[PET-OMat-S (machine-learned potential)] ordered Ga0.25Al0.75Sb0.5As0.5 (space group No. 6), +1% uniaxial strain parallel to [010]: energy relative to the unstrained cell = 0.637 meV/atom, uniaxial stress, positive in tension = 0.777 GPa
[DFT (PBE)] Mo3Ta3N4 (space group No. 99), +4.5% [110]/[001] shear strain (remark: doubtful): density of states within about 0.2 eV of the Fermi level = 0.321 states/eV per atom